formula  symmetry  theory  result
CrPt2Ga  P4/mmm, #123  r2SCAN meta-GGA  net magnetization 0.00 μB/atom
Cd2Mg4Se3Te3  P3m1, #156  r2SCAN meta-GGA  atomic volume 30.5 A^3/atom